DFT results

Formula  Symmetry  Case  Functional  Remark  Surface energy [J/m²]
CrSi(001) slab  No. 129  t_film = 10.3 Å  PET-OMat-S (machine-learned potential)  -  3.45
ordered Hf0.5Zr1.5S3(010) slab  No. 12  t_film = 21.3 Å  r2SCAN+SOC  doubtful: it includes the strain energy of another functional's geometry  0.73
BiAg5Mg4(110) slab  No. 123  t_film = 9.5 Å  PET-OMat-S (machine-learned potential)  -  0.67
Ca2SiS4  Fddd  (010) surface, 11.9 Å film  r²SCAN  -  0.69
Al2PtBa(11-20) slab  No. 160  t_film = 10.9 Å  r²SCAN  -  0.85
Ni6In2SnSb  P-6m2  (11-20) surface, 4.1 Å film  r²SCAN  -  1.14
Ru3V2Ge2(11-20) slab  No. 160  t_film = 4.1 Å  r²SCAN  -  2.12
Cr3V3Ge2(10-10) slab  No. 155  t_film = 3.8 Å  HSEsol  doubtful: it includes the strain energy of another functional's geometry  2.78